DFT results

RP Sr4Ti3O10 ((001) film at -0.5% biaxial strain, space group Cmce) was studied in r2SCAN+rVV10 (remark: not checked against measurements), where its mean distance between strontium and its coordinating neighbours equals 2.698 angstrom, its shortest Sr–ligand distance equals 2.478 angstrom, its effective coordination number of Sr equals 10.3, its largest Sr displacement magnitude u_max from ideal positions equals 0.02 angstrom, its mean distance between titanium and its coordinating neighbours equals 1.947 angstrom and its shortest Ti–ligand distance equals 1.937 angstrom. An O atom (bonded to 3 Ga at 1.86 to 1.95 Å) (the 3rd highest in coupling of 3 such) in amorphous Ga2O3 (quenched, defect-free, sample ID 1) was studied in r2SCAN with semicore states (remark: such values missed their lab check; a learned potential made the glass), where its ¹⁷O C_Q equals 4.99 MHz. gas-phase BH2(AsH3) fragmenting into BH(AsH3) and atomic hydrogen was studied in CCSD(T)//ωB97X-D3(BJ) (remark: not checked against measurements; a ground state's spin is unsure; a species has a lower, rearranged form; the neutral has a lower form), where its bond dissociation energy at 0 K equals 4.25 eV. perovskite SrTiO3 with 1 Al for Ti and 1 interstitial H in 4 formula units (lowest arrangement found, stress-free, space group P1, pseudocubic axes a ≤ b ≤ c) was studied in PBEsol (remark: not checked against measurements; omits the quantum motion that keeps real SrTiO3 non-polar; includes local shifts around the defects), where its mean polar displacement Δ_Ti along a equals 0.058 angstrom, its average b-axis polar displacement of titanium atoms equals 0.028 angstrom and its mean Ti polar displacement along the c axis equals 0.121 angstrom. Within HSE06, V_In–Li_Zn in indium gallium zinc oxide [P2/m] (cation-ordered model, 6-fold O-coordinated In site, mean neighbour distance 2.19 Å, spin moment 2 μB at charge -2 and 1 μB at charge -3) (remark: one charge is never the lowest (negative U); the pair isn't bound at some charges; such values missed their lab check) is found to have an effective harmonic phonon energy of the q = -2 potential energy curve in the -2/-3 configuration coordinate diagram of 27 meV, a Franck–Condon energy EFC in final charge state -3, from the ground-state geometry of initial charge state -2 of 1.22 eV, a Huang–Rhys factor S for relaxation in charge state -3 from the geometry of charge state -2 of 33 and an effective harmonic phonon energy of the q = -3 potential energy curve in the -2/-3 configuration coordinate diagram of 32 meV. Within HSE06 on r2SCAN geometries, the nearest metal to an H on metal at an O vacancy holding one H (charge +1) in amorphous In-Ga-Zn-O (In:Ga:Zn = 3:1:2) (remark: such values missed their lab check; a learned potential made the glass; some sites include a lasting rearrangement of the glass) is found to have a zinc-67 quadrupolar coupling magnitude C_Q averaged across 8 sites where the atom is zinc of 18.2 MHz, a smallest absolute ⁶⁷Zn NQCC (C_Q) of 8 sites with Zn in that position of 7.4 MHz, a 8-site maximum of the magnitude of C_Q = eQV_zz/h for Zn-67 where the atom in question is Zn of 35.0 MHz and a 1σ spread in the magnitude of C_Q(⁶⁷Zn) across 8 Zn sites of 8.2 MHz. Within r²SCAN, a Zn atom (bonded to 4 O at 1.92 to 2.04 Å) in amorphous In-Ga-Zn-O (In:Ga:Zn = 4:1:1) (quenched, defect-free, sample ID 4) (remark: such values missed their lab check; a learned potential made the glass) is found to have a C_Q(⁶⁷Zn) of 23.7 MHz and an electric field gradient asymmetry parameter of 0.42. Within harmonic transition-state theory on rev-vdW-DF2, the reaction SiCl3CH3* → SiCl2CH3* + Cl* on Si-terminated TaSi2(10-12) (remark: this method missed its lab check on barriers) is found to have a log10 kf(200 °C) in s⁻¹ of 6.1, a log10 kf(300 °C) in s⁻¹ of 7.1, a log10 kf(400 °C) in s⁻¹ of 7.9, a log10 of the reverse reaction rate per site in s⁻¹ at unit coverages and 300 °C of 0.5 and a log10 of the reactive uptake coefficient per gas-surface collision at T = 300 °C of -5.6. gaseous Rh(allyl)(CO)2 (name: (allyl)dicarbonylrhodium) was studied in binary-encounter-Bethe (BEB) theory on Hartree-Fock orbitals with an ωB97M-V threshold (remark: not checked against measurements; Hartree-Fock's electronic state may differ from DFT's), where its total electron-impact ionization cross section at 8 eV equals 0.00807 Å², its total electron-impact ionization cross section at 10 eV equals 0.717 Å², its total electron-impact ionization cross section at 12 eV equals 1.63 Å², its total electron-impact ionization cross section at 15 eV equals 3.29 Å², its total electron-impact ionization cross section at 20 eV equals 6.49 Å² and its total electron-impact ionization cross section at 30 eV equals 12.0 Å². S on Si's site next to a vacancy of Si in diamond cubic Si [Fd-3m] (net spin 0 μB at charge 0 and 1 μB at charge -1) was studied in HISS (remark: the spin is unsure; a lower electronic state was found; such values missed their lab check), where its Franck–Condon energy EFC in final charge state 0, from the ground-state geometry of initial charge state -1 equals 0.22 eV, its Huang–Rhys factor S for relaxation in charge state 0 from the geometry of charge state -1 equals 14, its effective harmonic phonon energy of the q = 0 potential energy curve in the 0/-1 configuration coordinate diagram equals 16 meV, its Franck–Condon energy EFC in final charge state -1, from the ground-state geometry of initial charge state 0 equals 0.24 eV, its Huang–Rhys factor S for relaxation in charge state -1 from the geometry of charge state 0 equals 17 and its effective harmonic phonon energy of the q = -1 potential energy curve in the 0/-1 configuration coordinate diagram equals 14 meV. Within PW6B95-D3(BJ)//ωB97X-D3(BJ), the gas-phase reaction Si(OCH3)3(CH2CH2CH3) + Si(OH)(OSiH3)3 → Si(OCH3)2(CH2CH2CH3)(OSi(OSiH3)3) + CH3OH (second reactant: a molecular model of a lone silanol; surface modeled: silica) (remark: not checked against measurements) is found to have a ΔrH(298 K) of -45.4 kJ mol⁻¹. Within r2SCAN+rVV10//rev-vdW-DF2, Al(CH3CH(CH2)CH3)2Cp adsorbed on Al-terminated Al3Ta(110) (remark: the same calculation in rev-vdW-DF2 missed its lab check on binding energies; some starts fell apart, so it may be short-lived) is found to have a harmonic Gibbs free energy of adsorption at 10 Pa and 200 °C of 0.39 eV, a harmonic Gibbs free energy of adsorption at 10 Pa and 300 °C of 0.71 eV and a harmonic Gibbs free energy of adsorption at 10 Pa and 400 °C of 1.02 eV. Within r²SCAN, zinc- and titanium-codoped wurtzite AlN, with 4.17% and 4.17% of cation sites occupied, respectively (cell and ions relaxed to zero stress, one Al44Zn2Ti2N48 SQS cell, single ferroelectric domain) (remark: not checked against measurements) is found to have a piezoelectric constant e33 of 1.49 C/m², a piezoelectric constant e31 of -0.55 C/m², a piezoelectric constant e15 of -0.27 C/m² and a piezoelectric stress constant e31,f of a clamped thin film of -1.01 C/m². H_i–Zr_Al in sapphire (aluminium oxide) (charge -2, C3 symmetry, local vibrational mode: the 2nd highest of 2, a bend or wag of H across its bonds to Al and Zr, 2-fold degenerate) was studied in HSE06 at r2SCAN's lattice, where its ω_harm equals 1135 cm^-1. ZrO2 (polar orthorhombic Pca2₁) doped with Ga on 6.25% of the cation sublattice and charge-balanced by vacancies on 1.56% of O sites ((001) film, in-plane biaxial strain -2%, a single quasi-random Zr30Ga2O63 configuration) was studied in r2SCAN+rVV10, where its average Z*_Born(Ga) equals 3.54 e, its average Z*_Born(Zr) equals 5.34 e and its average Z*_Born(O) equals -2.66 e. One impact of a neutral 50 eV Ar atom on amorphous SiO2 with 1.4 free OH per nm² (incident at 75° from the normal, on a line that passes 1.57 Å from O 0.6 Å below the top and 1.87 Å from O 0.4 Å below the top, slab at 0 K, depths below the host's highest atom, negative above it) was studied in r2SCAN molecular dynamics (remark: one trajectory, not a mean; a learned potential made the glass), where its projectile depth d(t = 23.7 fs) equals -0.89 angstrom, its projectile depth d(t = 26.4 fs) equals -0.85 angstrom, its projectile depth d(t = 40.4 fs) equals -0.93 angstrom, its projectile depth d(t = 54.6 fs) equals -1.40 angstrom, its projectile depth d(t = 64 fs) equals -1.78 angstrom and its projectile depth d(t = 78.1 fs) equals -2.39 angstrom. Within r²SCAN, V_O with 2 added H near the a-Al2O3/a-InGaZnO4 interface (depth in a-Al2O3 = 0.4 Å, relative to interface 2) (remark: one site in one model; includes a wider rearrangement of the stack; an unsure charge correction; a lower structure may be missing; the passivant doesn't stay bonded at the defect; not checked against measurements) is found to have an Eb relative to 2 free H atoms (positive if bound), EF at the VBM of a-InGaZnO4 of 8.91 eV, a total binding energy with respect to 2 isolated H atoms (positive = stable), Fermi level at the middle of the a-InGaZnO4 band gap of 7.40 eV and an energy released on binding 2 free H atoms, for EF = E_CBM of amorphous InGaZnO4 of 5.89 eV. Within HSE06 on r2SCAN geometries, an O atom (bonded to 1 In, 2 Ga and 1 Zn at 1.91 to 2.33 Å) in amorphous In-Ga-Zn oxide (In:Ga:Zn = 1:3:2) (defect-free, quenched sample 1) (remark: such values missed their lab check; a learned potential made the glass; the sign means little, as η is near 1) is found to have a ¹⁷O C_Q of 2.07 MHz. An isolated [100] wire in vacuum, 0.65 nm in diameter, of scandium trialuminide [Pm-3m] (8-atom Al6Sc2 repeat unit, axial transport at 300 K) was studied in r²SCAN (remark: not checked against measurements; another spin state competes), where its G_ball equals 3.84 G₀, its ballistic conductance per unit area equals 0.890 ×10¹⁵ S/m², its Sharvin conductance per unit area relative to the bulk value equals 1.53 and its conductivity normalised by its bulk value at the same constant τ equals 0.805. The P_Sn defect in rutile stannic oxide [P42/mnm] (q = +1, defect density 1×10²⁰ cm⁻³, without phonon-carrier scattering, orientational average) was studied in r2SCAN + T-matrix and Boltzmann transport (remark: this method missed its lab check on dopants that give free carriers), where its phonon thermal conductivity at 300 K with the defect's mass mismatch but unchanged force constants equals 40.9 W/mK. nitrogen incorporated in place of oxygen in an amorphous Ga-Zn-O network (Ga-to-Zn ratio of 5 to 1) (O site, originally CN = 3 with r(O–Ga) = 1.83, 1.86, 1.93 Å) was studied in DD-PBE0 (remark: a learned potential made the glass; not checked against measurements, and a related check on crystals missed; a single hole may be bound too weakly; one site in one model), where its transition level ε(+/0) measured down from the CBM equals 2.29 eV and its transition level ε(+/0) measured from the VBM equals 2.40 eV. The reaction [C4H7O]* + Hf(OtBu)4 → OtBu* + [C4H7O]Hf(OtBu)3* (Hf(OtBu)4 = tetrakis(tert-butoxo)hafnium) at a full inhibitor layer of butanal (bound by butanal → C4H7O* + ½ H2; 4.0 per nm²), less one molecule per cell, on bare W(110) (1.48 nm² cell, gas at 10 Pa) was studied in transition-state theory on rev-vdW-DF2//r2SCAN+rVV10 (remark: not checked against measurements; from a constrained structure, not a true saddle; with estimated vibrations), where its log10 of the rate constant from the adsorbed state in s⁻¹ at 250 °C equals -19.9. Within PBEsol, the anatase polymorph of TiO2 with 2 In and 2 Sb incorporated substitutionally at Ti sites for every 8 formula units (lowest-energy configuration found, relaxed to zero stress, space group P2221, parent anatase axes with a ≤ b, single domain at 0 K and constant strain) (remark: the same calculation in r2SCAN+rVV10 missed its lab check) is found to have an average static dielectric constant of 20.3, a zero-frequency relative permittivity along a of 21.6, a static dielectric constant along b of 21.6 and a static dielectric constant along c of 17.6. Within r2SCAN+rVV10//rev-vdW-DF2, the Langmuir–Hinshelwood reaction between Si2H6* and I* giving SiH3SiH2* and HI* on Si-terminated TiSi(210) (axis convention b < c < a) (remark: not checked against measurements; an adsorbate has partly split) is found to have a ΔEr (each adsorbed species calculated separately) of 0.84 eV.